{"compound": "gaseous GaCl3(thf)", "system": "name: trichloro(tetrahydrofuran)gallium", "method": "binary-encounter-Bethe (BEB) theory on G0W0 levels//ωB97X-D3(BJ)", "remark": "not checked against measurements", "total electron-impact ionization cross section at 12 eV [Å²]": 0.376, "total electron-impact ionization cross section at 15 eV [Å²]": 3.14, "total electron-impact ionization cross section at 20 eV [Å²]": 8.61, "total electron-impact ionization cross section at 30 eV [Å²]": 16.5, "total electron-impact ionization cross section at 50 eV [Å²]": 23.0, "total electron-impact ionization cross section at 70 eV [Å²]": 24.4}
{"compound": "clean Si(111)-(2×2) with adatoms", "system": "reaction GeH3SiH3(g) → GeH2SiH3* + H* (dissociative adsorption; GeH2SiH3 goes to the Si adatom and H to the Si rest atom) at an adatom and the nearest rest atom (bare Si and bare Si), in-plane supercell area 1.54 nm²", "method": "r2SCAN+rVV10", "Ge-Si distance at the transition state (a bond that the reaction forms) [Å]": 3.18, "H-Si distance at the transition state (a bond that the reaction forms) [Å]": 1.82, "Ge-H distance at the transition state (a bond that the reaction breaks) [Å]": 1.75, "lower bound on the transition state's imaginary frequency [cm-1]": 374}